DFT results

crystal & space group & case & functional & remark & heat of formation [eV/atom] \\
\hline
monoclinic Cl6 Mg1 Zn2 & No. 12 & - & rVV10 & - & -1.55 \\
orthorhombic La1 Lu2 O4 & No. 63 & - & rVV10 & doubtful: it includes the strain energy of another functional's geometry & -3.46 \\
tetragonal Al1 C1 Fe2 Ru1 & No. 123 & - & MACE-MPA-0 (machine-learned potential) & - & -0.15 \\
tetragonal Bi1 Sb1 Tl2 & No. 115 & - & DFT-LDA & - & 0.18 \\
tetragonal Al2 Pd5 Y1 & No. 139 & - & r2SCAN meta-GGA & - & -0.97 \\
tetragonal magnesium orthostannate (Mg$_2$SnO$_4$) & No. 122 & - & r2SCAN meta-GGA & - & -2.40 \\
RbCaCl3 & P4/mbm & - & PET-OMAD-S (machine-learned potential) & - & -2.30 \\
rhombohedral rubidium germanium trichloride (RbGeCl$_3$) & No. 148 & - & PBEsol+D3 & doubtful: it includes the strain energy of another functional's geometry & -1.49 \\
rhombohedral Ga4 Ir1 Ru3 & No. 166 & - & DFT (PBEsol) & - & -0.37 \\
tetragonal Fe7 Sn1 & No. 139 & - & RPA@PBEsol & doubtful: it includes the strain energy of another functional's geometry & -0.02 \\
Ta2CrRu & P4/mmm & - & RPA@r2SCAN & - & -0.31 \\
trigonal La1 Na1 O8 S1 Se1 & No. 156 & - & SCAN & doubtful: it includes the strain energy of another functional's geometry & -2.02 \\
UCd & P4/mmm & - & HSE06 hybrid DFT & doubtful: it relaxed to a cell whose proportions differ from the given one's by over 8% & 0.03 \\
monoclinic Bi2 Li1 Nb1 Se6 & No. 12 & - & DFT (PBEsol) & - & -0.45 \\
monoclinic Ge1 Mo2 Si3 Ta4 Zr2 & No. 5 & - & r2SCAN meta-GGA & - & -0.50 \\
HfZrSi2 & P4/mmm & - & vdW-DF-C09 & - & -0.69 \\
cubic Au1 Sn1 Zr6 & No. 200 & - & r2SCAN+rVV10 & - & -0.43 \\
CuInSeS & P1 & P1 order with 58% unlike pairs & DFT (PBEsol) & - & -0.43 \\
TaNbAs2P2 & Pm & - & r2SCAN meta-GGA & - & -0.66 \\
trigonal Bi2 Pr1 Zn3 & No. 164 & - & MACE-MPA-0 (machine-learned potential) & - & -0.21 \\
hexagonal Cd1 K2 & No. 191 & - & HSE06 hybrid DFT & - & 0.11 \\
Cu2VCl6 & R3 & - & rev-vdW-DF2 & - & -0.98 \\
tetragonal ordered AuCd$_{0.5}$Zn$_{0.5}$ & No. 123 & initial space group Cmmm & RPA@r2SCAN & - & -0.21 \\
orthorhombic Rh2 Ta1 & No. 71 & - & RPA@r2SCAN & - & -0.42 \\